DFT results

Calculations on C14H15ClN2OPd [P-1] with r2SCAN+rVV10 yield a Cl quadrupolar coupling magnitude of 16.9 MHz and a highest ν_NQR(Cl) of 8.58 MHz. With r2SCAN, we obtain for Li4Ga3Si3O12Cl [P-43n] a Ga quadrupolar coupling magnitude of 4.53 MHz, a highest ν_NQR(Ga) of 2.26 MHz, a Si-site Vzz of 0.47 ×10²¹ V/m², an electric field gradient asymmetry η at the silicon nucleus of 0.00, an O-site Vzz of 6.72 ×10²¹ V/m² and an electric field gradient asymmetry η at the oxygen nucleus of 0.92.